DFT results

TiSi2 (Cmcm), Zr substitutional on Ti (ZrTi), rich limits set by the pure elements or spontaneous vacancies, ignoring other compounds by RPBE on r²SCAN geometries (remark: not checked against measurements) => solution energy (Ti-rich, Zr from bulk Zr) -0.22 eV, solution energy (Si-rich, Zr from bulk Zr) -1.60 eV
ordinary-density a-SiO2 constructed with a bond-switching algorithm, one Cl2 molecule, at one cell's lowest site, centred 2.79 Å from the nearest atom of the undisturbed glass, closest contact Cl to O 3.02 Å by rev-vdW-DF2 on r²SCAN+rVV10 geometries (remark: not checked against measurements; the glass is a bond-switching model) => solution energy (from the free gas, negative if bound) -0.17 eV
Ti2N (P42/mnm), Ir substitutional on Ti (IrTi) by PBEsol on r²SCAN geometries (remark: not checked against measurements) => solution energy (against bulk Ir and bulk Ti) 2.30 eV
AuAl2 (Fm-3m), V_Al–Ar complex, Ar next to 4 Au and 6 Al, including the vacancy's formation, Ar taken from Ar gas, removed Al referred to the pure element by PBEsol on rescaled r²SCAN geometries (remark: not checked against measurements) => solution energy (without zero-point energy) 5.23 eV, solution energy (with zero-point energy from r2SCAN) 5.25 eV
interstitial Ag in amorphous HfO2, charge 0, mean over cells' lowest sites by DD-PBE0 on r²SCAN geometries (remark: not checked against measurements; a learned potential made the glass; an electronic state is unsure; the glass settled further in some cells) => solution energy (against a free Ag atom) 0.25 eV
vitreous GeS2, one CO2 molecule, at one cell's lowest site, centred 3.14 Å from the nearest atom of the undisturbed glass, closest contact O to S 3.13 Å by r²SCAN+rVV10 (remark: not checked against measurements; a learned potential made the glass) => solution energy (from the free gas, negative if bound) -0.45 eV, zero-point correction to the solution energy 0.02 eV
Mo (Im-3m), I trapped at a vacancy, I next to 14 Mo, including the vacancy's formation, I taken from I2 gas by r²SCAN+rVV10 on rescaled r²SCAN geometries (remark: not checked against measurements) => solution energy (without zero-point energy) 3.30 eV, solution energy (with zero-point energy from r2SCAN) 3.32 eV
RuSi (Pm-3m), Sc substitutional on Si (ScSi) by PBEsol on r²SCAN geometries (remark: not checked against measurements) => solution energy (against bulk Sc and bulk Si) -0.70 eV
interstitial La in amorphous Mo2C, relaxed from the largest voids, mean over sites by PBEsol on r²SCAN geometries (remark: not checked against measurements; a learned potential made the glass) => solution energy (against bulk La) 1.47 eV
NbAl3 (I4/mmm), Bi on Al's site, the lowest of the inequivalent sites, rich limits set by the pure elements or spontaneous vacancies, ignoring other compounds by DFT-r2SCAN (remark: not checked against measurements) => solution energy (Nb-rich, Bi from bulk Bi) 1.87 eV, solution energy (Al-rich, Bi from bulk Bi) 2.51 eV
Ni2Si (Pnma), Ca substitutional on Si (CaSi), rich limits set by the pure elements or spontaneous vacancies, ignoring other compounds by optB86b-vdW on r²SCAN geometries (remark: not checked against measurements) => solution energy (Ni-rich, Ca from bulk Ca) 0.77 eV, solution energy (Si-rich, Ca from bulk Ca) 2.38 eV
IrSi (Pnma), Os substitutional on Ir (OsIr) by PBEsol on r²SCAN geometries (remark: not checked against measurements) => solution energy (against bulk Os and bulk Ir) 0.89 eV
TiSi (Pnma), Ag substitutional on Si (AgSi), rich limits set by the pure elements or spontaneous vacancies, ignoring other compounds by DFT-r2SCAN (remark: not checked against measurements) => solution energy (Ti-rich, Ag from bulk Ag) 0.97 eV, solution energy (Si-rich, Ag from bulk Ag) 2.58 eV
interstitial Co in amorphous HfAl2O5, charge +1, Fermi level at mid-gap, mean over cells' lowest sites by DFT-r2SCAN (remark: not checked against measurements; a learned potential made the glass) => solution energy (against bulk Co) 0.93 eV, solution energy (against a free Co atom) -3.70 eV
amorphous Zr2Al2O7, one N2 molecule, at one cell's lowest site, centred 1.53 Å from the nearest atom of the undisturbed glass, closest contact N to O 2.24 Å by rev-vdW-DF2 on r²SCAN+rVV10 geometries (remark: not checked against measurements; a learned potential made the glass; bonds of the glass change; for the intact gas, which may also react with the glass) => solution energy (from the free gas, negative if bound) 2.13 eV
WN (Pm-3m), Y substitutional on W (YW) by optB86b-vdW on r²SCAN geometries (remark: not checked against measurements) => solution energy (against bulk Y and bulk W) 1.06 eV
MoN (Pnma), Br in an interstitial position (Br_i), most stable site, Br taken from HBr with release of H2 by PBEsol on rescaled r²SCAN geometries (remark: not checked against measurements; the defect's cell may have distorted, which slightly raises its energy; the small cell strains the interstitial, raising its energy) => solution energy (without zero-point energy) 8.47 eV, solution energy (with zero-point energy from r2SCAN) 8.49 eV
Mo2C (Pbcn), In substitutional on Mo (InMo) by PBEsol on r²SCAN geometries (remark: not checked against measurements) => solution energy (against bulk In and bulk Mo) 2.80 eV
Ti2AlN (P63/mmc), Nb substitutional on Al (NbAl) by RPBE on r²SCAN geometries (remark: not checked against measurements) => solution energy (against bulk Nb and bulk Al) 1.20 eV
NiSi2 (Fm-3m), F trapped at a vacancy of Si, F next to 1 Si and 1 Ni, including the vacancy's formation, F taken from HF with release of H2, removed Si referred to the pure element by PBEsol on rescaled r²SCAN geometries (remark: not checked against measurements) => solution energy (without zero-point energy) 2.15 eV, solution energy (with zero-point energy from r2SCAN) 2.09 eV
an extra In atom in amorphous HfO2, charge +3, Fermi level at mid-gap, mean over cells' lowest sites by DD-PBE0 on r²SCAN geometries (remark: not checked against measurements; a learned potential made the glass; the glass settled further in some cells) => solution energy (against a free In atom) -1.97 eV
vitreous ZrSiO4, one Kr atom, at one cell's lowest site, centred 1.82 Å from the nearest atom of the undisturbed glass, closest contact Kr to O 2.80 Å by r²SCAN+rVV10 (remark: not checked against measurements; a learned potential made the glass; bonds of the glass change) => solution energy (from the free gas, negative if bound) 0.51 eV, zero-point correction to the solution energy 0.02 eV
ZrSi2 (Cmcm), Li on Zr's site by DFT-r2SCAN (remark: not checked against measurements) => solution energy (against bulk Li and bulk Zr) 2.46 eV
RuTi (Pm-3m), Be substitutional on Ru (BeRu), rich limits set by the pure elements or spontaneous vacancies, ignoring other compounds by PBEsol on r²SCAN geometries (remark: not checked against measurements) => solution energy (Ru-rich, Be from bulk Be) 1.44 eV, solution energy (Ti-rich, Be from bulk Be) -0.07 eV